DFT results

| crystal | symmetry | theory | calculated minimum direct band gap [eV] |
|---|---|---|---|
| Na2CoAlO4 | Imma | HSE06 hybrid DFT | 4.19 |